Computed values

Compound; Case; Functional; Remark; Defect formation enthalpy ΔHf [eV]
manganese bismuth telluride MnBi₂Te₄; neutral tellurium vacancy (next to 3 Bi) in a sheet, 28 atoms per supercell, pure elements as reference; DFT-r2SCAN; doubtful: it includes the strain energy of another functional's geometry; 1.47